According to HSE06, F_O–Ca_Hf in monoclinic HfO2 (charge 0, spin 1/2, on the O site with 3 Hf at a mean 2.08 Å, about C1 symmetry, nucleus: Hf with 7 O at 2.04 to 2.26 Å, 4.01 Å from the atom with the most spin) (remark: this charge is never the stable one; the isotropic part lacks core polarization) has an A_iso(¹⁷⁷Hf) of 8.45 MHz and a ¹⁷⁷Hf anisotropic hyperfine parameter b (A∥ = a + 2b) of 3.38 MHz.